When an H atom (neighbours Ga at 1.68 Å (which has 3 O), In at 1.92 Å (4 O); nearest O at 2.67 and 2.71 Å) at an O vacancy holding one H (charge 0; as H on metal; the missing O was bonded to 3 In and 1 Ga; nearest metals In at 1.9 Å, Zn at 2.1 Å, In at 2.3 Å, Ga at 3.0 Å and Ga at 3.5 Å) in amorphous InGaZnO4 with a low mass density of 5.53 g cm⁻³ is calculated with r²SCAN (remark: not checked against measurements; a learned potential made the glass; this form is never the stable one in HSE06), the isotropic ¹H hyperfine coupling is 7.6 MHz, the principal ¹H hyperfine value (smallest in size) is 6.4 MHz, the principal ¹H hyperfine value (middle in size) is 6.8 MHz and the principal ¹H hyperfine value (largest in size) is 9.6 MHz.
We ran r2SCAN+rVV10 on the band of the symmetric N-H stretch of weakly hydrogen-bonded NH2 bonded to Si (one mode per cell) at the reacting site after the step N-H* + SiMe3(NMe2) → N-SiMe3* + HNMe2 on (NH2 + H)/Si(100)-(2×1) with one pair on every dimer and all pairs oriented alike along the row (lateral cell size 1.2 nm²) (remark: not checked against measurements; this method's intensities are noisy on Si and Ge, and weak ones by twofold or more; the product may have lower forms) and found that its infrared intensity (per cell, field normal to the surface) is 3.0 km/mol.
When the aqueous cleavage of the Si-C bond of Si(OH)3-CH2OH (a cluster model of a low-k film, as made or after a plasma) by HF (3 additional explicit H₂O, etchant at 1 mol L⁻¹, alternative pathway (associative) rather than the lowest found) is calculated with ωB97M-V/C-PCM//B3LYP-D4 (remark: this method missed its lab check), the Gibbs energy barrier at 25 °C (largest rise from the reactants or any minimum reached first) is 159.1 kJ/mol.
When the reaction Si-Si + NH3 → Si-NH2 + H-Si of one molecule with one Si-Si bond in hydrogenated amorphous silicon carbide (SiC:H) with 42% H (modelled as Si40C44H60) (at one 2.39 Å bond picked for a low product, with the attacked Si bonded to 1 H, 2 C and 1 Si, and the leaving Si to 2 C and 2 Si at angles of 95°, 115° and 130° to the bond) is calculated with PBE0-D3(BJ) on r2SCAN+rVV10 geometries (remark: barely checked against measurements; the glass is a bond-switching model; other bonds change too; probably about 0.2 eV too low, to judge by coupled cluster on molecules), the transition-state energy (relative to the free gas and the empty glass) is 3.25 eV and the activation barrier (from the molecule's lowest state beside the bond) is 3.38 eV.